DFT results

r2SCAN gives Rh2Ir7HgSn8Bi2 [R-3m] a formation energy of -0.22 eV atom⁻¹.
r2SCAN gives the (111) surface plane of Lu4Rh7Ge6 [Im-3m] a surface energy γ of 1.62 J/m².